First-principles data

lead carbonate (PbCO3) (R3m) by rev-vdW-DF2 -> total magnetic moment per atom 0.0 μB per atom
zinc titanium nitride (ZnTiN2) (P3m1) by r²SCAN -> mean atomic volume 11 Å^3/atom
CsNi2CoO6 (Cmcm) by r2SCAN+U -> ρ 4.71 g/cc, formation energy with respect to competing phases -34 meV/atom
La3Ag3Bi4 (I-43d) by r2SCAN+rVV10 -> formation energy from the elements -0.8 eV atom⁻¹
half-Heusler LiGaSn (F-43m) by r2SCAN+rVV10 -> total magnetic moment per atom 0.0 μB per atom
CsSrBi (P4/nmm) by r²SCAN -> formation energy from the elements -0.9 eV atom⁻¹
Nd2NiRh3Ge4 (P-4m2) by anisotropic Eliashberg theory in r2SCAN -> Tc (anisotropic Eliashberg, r2SCAN) 5.1 K
Rb2ZrAs2 (Ibam) by r2SCAN, of the electrons alone, at long wavelengths -> birefringence Δn 1.006, index of refraction (n) 2.452
BeCP2 (I-42d), temperature: 300 by HSE06 -> largest principal value of the lattice thermal conductivity tensor at 300 K (HSE06, phonon BTE) 187.09 W m-1 K-1, average lattice thermal conductivity without isotope scattering at 300 K from the Boltzmann transport equation using HSE06 180.47 W m-1 K-1, Γ_4ph/Γ_total of heat-carrying modes (300 K, BTE, HSE06) 3.0 %, phonon mean free path at which the normalized cumulative κL reaches 0.5 (BTE with HSE06, T = 300 K) 404.4 nm, κL along a at 300 K (HSE06, BTE) 176.76 W m-1 K-1, lattice thermal conductivity κb at 300 K from HSE06 BTE calculations 176.76 W m-1 K-1
RuOs3B4 (P-6m2) by HSE06 -> mean atomic volume 10 Å^3/atom
RbNbSe3 (P212121), temperature: 600, bands: hse06, carriers: electrons, doping: 19 by AMSET without the carriers' screening of phonons (r2SCAN's bands fitted to HSE06's, with spin-orbit coupling) -> S (AMSET, ne = 10¹⁹ cm⁻³, T = 600 K) -446 uV/K, maximum n-type power factor at 600 K (AMSET) 3.2 μW/(cm K²), peak n-type thermoelectric power factor S²σ at 600 K along the most favorable axis, from AMSET 9.2 μW/(cm K²), AMSET n-type PF_best/PF_worst at 600 K and the optimal doping for the best axis 57.1, ZT at optimal n-type doping (T = 600 K, assumed κL) 0.18
Cs2In2TeS3 (C2/c) by HSE06 -> calculated bandgap energy 2.9 eV
YInO3 (R-3) by HSE06+D3 -> formation energy from the elements -2.7 eV atom⁻¹
LiGa7N7H (P3m1), (11-20)-oriented surface by r²SCAN -> surface energy per unit area 1.7 J/m²
Ba2HgTaO6 (Fm-3m) by r²SCAN -> root-mean-square band velocity at EF 4.64 10⁵ m/s
Mg2AlSbN4 (I-4), (110)-oriented surface by r²SCAN -> surface energy per unit area 2.6 J/m²
Li2UP2 (P-3m1) by HSE06 -> calculated minimum direct band gap 1.28 eV
MgAu2O4 (C2221) by r2SCAN with the gap of HSE06, with independent particles -> film extinction coefficient at 193 nm 1.34, film refractive index at 193 nm 1.68
TlPbF3 (Pnma) by r2SCAN+rVV10 -> mean atomic volume 20 Å^3/atom
Nb6C5N (C2/m), (131)-oriented surface by r²SCAN -> surface energy per unit area 1.5 J/m²
Hf2Fe3Co (P63/mmc), double counting: fixed, bands: r2scan, kelvin: 600 by r2SCAN+DMFT at 600 K with a fixed double counting -> change in resistivity ρ on lowering the assumed scattering rate from Γ to Γ/10 21 %, electronic contribution to the thermal conductivity of the paramagnetic phase at 600 K (DMFT) 12.9 W m-1 K-1
NaPrCd2S4 (P-3m1) by HSE06 (remark: 4f levels left out) -> calculated minimum direct band gap 2.71 eV, calculated Eg^SOC 2.68 eV
Sc2GeSi (Amm2), spin-orbit: if heavy by r²SCAN -> electrical resistivity due to phonon scattering at 300 K in the direction of highest conductivity (r²SCAN plus any spin-orbit coupling correction) 9.43 uOhm cm, resistivity anisotropy ρ_max/ρ_min (r2SCAN, with any spin-orbit correction) 6.20, phonon contribution to the electrical resistivity at 77 K (Ziman formula) 1.90 uOhm cm, relative increase in electron-phonon resistivity with temperature at 300 K in r²SCAN (spin-orbit correction included, if any) 0.394 % per K, Drude relaxation time at 300 K (r2SCAN, with any spin-orbit correction) 16.4 fs, unscreened free-carrier plasma energy (r2SCAN meta-GGA, any SOC correction included) 3.94 eV
Zn3TeS2 (Cmc21) by r2SCAN+rVV10 -> mean atomic volume 22 Å^3/atom
niobium oxytrifluoride (NbOF3) (P212121) by Boltzmann equation in r2SCAN -> fractional contribution of intermode tunnelling to κph at T = 300 K from the phonon Boltzmann equation in r2SCAN 17.09 %, κL,max/κL,min (r2SCAN, 300 K) 1.6, lattice thermal conductivity along the least conductive direction at 300 K (r2SCAN) 1.74 W m-1 K-1, mean phonon Γ/ω (r2SCAN, 300 K) 3.3 %, lattice thermal conductivity (κxx + κyy + κzz)/3 at 300 K (r2SCAN, BTE) 2.08 W m-1 K-1
AgAuAs2Te2 (Cc), temperature: 600, bands: hse06, carriers: holes, doping: 19 by phonons at Γ and the response to a field (r2SCAN+rVV10) -> AMSET input static dielectric constant ε0 25.0, polar phonon effective energy ħω_eff 12 meV
stannite Cu2HgSiTe4 (I-42m) by r2SCAN's bands fitted to HSE06's (with spin-orbit coupling) -> band gap used in the calculation (HSE06 with spin-orbit coupling) 0.65 eV
WMoTe2S2 (Pmma) by HSE06 -> calculated bandgap energy 1.0 eV
Ba2TiNbO6 (Fm-3m) by Meep, on r2SCAN -> wire-grid polarizer extinction ratio at 248 nm 25.9 dB, 248 nm transmittance as a wire-grid polarizer 48 %
TlInS2-II (R-3m) by r2SCAN+rVV10 -> formation energy from the elements -0.7 eV atom⁻¹
Ba3Sr2Ge2N6 (C2/c) by HSE06 -> total magnetic moment per atom 0.0 μB per atom
HfTa2Sb (Cmcm) by PBEsol -> B0 165 GPa